Simulation summary

formula  symmetry  system  method  remark  result
GaN  -  pair made of a substitutional phosphorus impurity at the nitrogen site and a substitutional phosphorus impurity at the nitrogen site, charge +1, spin 1/2, about Cs symmetry, nucleus: N with 4 Ga at 1.92 to 1.96 Å, 3.3 Å from the atom with the most spin, mean of 2 alike  HSE  this charge is never the stable one  a_iso(¹⁴N) 8.12 MHz; nitrogen-14 anisotropic hyperfine parameter (A∥ − a)/2 3.07 MHz; quadrupolar coupling constant C_Q for nitrogen-14 0.25 MHz; η 0.53; spin-up minus spin-down electron count in the atom's Voronoi cell 0.059 electrons; net s-electron spin within the atom's projector augmented-wave sphere 0.004 electrons
hexagonal BN  -  pair made of a substitutional carbon impurity at the boron site and a nitrogen vacancy defect, at the measured lattice, charge +1, spin 1/2, about C2v symmetry, nucleus: N with 1 C at 1.32 Å and 2 B at 1.48 to 1.50 Å, 1.32 Å from the atom with the most spin, mean of 2 alike  PBEsol on HSE06 geometries  -  a_iso(¹⁴N) 12.1 MHz; nitrogen-14 anisotropic hyperfine parameter (A∥ − a)/2 2.92 MHz; quadrupolar coupling constant C_Q for nitrogen-14 1.20 MHz; spin-up minus spin-down electron count in the atom's Voronoi cell 0.024 electrons
AlN  -  pair made of a substitutional calcium impurity at the aluminum site and a substitutional zinc impurity at the aluminum site, charge +1, spin 3/2, about Cs symmetry, nucleus: N with 2 Al at 1.86 Å, 1 Zn at 2.07 Å and 1 Ca at 2.19 Å, 3.74 Å from the atom with the most spin  PBEsol on HSE06 geometries  a state with opposed spins is lower; the ground state is unsure  a_iso(¹⁴N) 4.78 MHz; nitrogen-14 anisotropic hyperfine parameter (A∥ − a)/2 6.43 MHz; quadrupolar coupling constant C_Q for nitrogen-14 3.30 MHz; spin-up minus spin-down electron count in the atom's Voronoi cell 0.580 electrons
rutile GeO2  P4_2/mnm, no. 136  pair made of a substitutional nitrogen impurity at the oxygen site and a substitutional nitrogen impurity at the oxygen site, charge -1, spin 1/2, about C1 symmetry, nucleus: N with 3 Ge at 1.82 to 1.83 Å, part of the defect, 2.7 Å from the atom with the most spin  DD-PBE0 on HSE06 geometries  -  a_iso(¹⁴N) 8.76 MHz; nitrogen-14 anisotropic hyperfine parameter (A∥ − a)/2 4.70 MHz; quadrupolar coupling constant C_Q for nitrogen-14 -3.84 MHz; spin-up minus spin-down electron count in the atom's Voronoi cell 0.083 electrons
beta-Si3N4  P63/m  Rh on Si's site, charge -2, spin 3/2, about Cs symmetry, nucleus: N with 2 Si at 1.64 Å and 1 Rh at 2.04 Å, 2.04 Å from the atom with the most spin, mean of 2 alike  DD-PBE0 on HSE06 geometries  -  a_iso(¹⁴N) 5.85 MHz; nitrogen-14 anisotropic hyperfine parameter (A∥ − a)/2 1.38 MHz; quadrupolar coupling constant C_Q for nitrogen-14 -1.44 MHz; spin-up minus spin-down electron count in the atom's Voronoi cell 0.133 electrons
HfZrO4  Pc  Mg on Hf's site next to N on O's site, polar orthorhombic phase, Hf and Zr in alternate (001) planes, charge +2, spin 1/2, on the O site with 2 Hf and 1 Zr at a mean 2.11 Å, about C1 symmetry, nucleus: N with 2 O at 1.34 to 1.36 Å, 1 Mg at 2.30 Å and 1 Hf at 2.31 Å, part of the defect and with the most spin  PBEsol on HSE06 geometries  -  a_iso(¹⁴N) 19.2 MHz; nitrogen-14 anisotropic hyperfine parameter (A∥ − a)/2 31.8 MHz; quadrupolar coupling constant C_Q for nitrogen-14 4.57 MHz; spin-up minus spin-down electron count in the atom's Voronoi cell 0.530 electrons
zircon (ZrSiO4)  -  pair made of a substitutional nitrogen impurity at the oxygen site and a substitutional nitrogen impurity at the oxygen site, charge +1, spin 1/2, about C1 symmetry, nucleus: N with 1 N at 1.36 Å, 1 Si at 1.77 Å and 2 Zr at 2.25 to 2.43 Å, part of the defect, 1.36 Å from the atom with the most spin  r2SCAN on HSE06 geometries  a lower, rearranged state exists; in a test radical the isotropic part was over 25% off the all-electron value  a_iso(¹⁴N) 19.1 MHz; nitrogen-14 anisotropic hyperfine parameter (A∥ − a)/2 12.6 MHz
baddeleyite-type HfO2  -  pair made of a substitutional nitrogen impurity at the oxygen site and a substitutional yttrium impurity at the hafnium site, charge +3, spin 1/2, on the O site with 3 Hf at a mean 2.08 Å, about C1 symmetry, nucleus: N with 2 O at 1.34 to 1.36 Å, 2 Hf at 2.47 to 2.58 Å and 1 Y at 2.95 Å, part of the defect and with the most spin  DD-PBE0 on HSE06 geometries  -  a_iso(¹⁴N) 40.5 MHz; nitrogen-14 anisotropic hyperfine parameter (A∥ − a)/2 40.8 MHz; quadrupolar coupling constant C_Q for nitrogen-14 4.94 MHz; spin-up minus spin-down electron count in the atom's Voronoi cell 0.657 electrons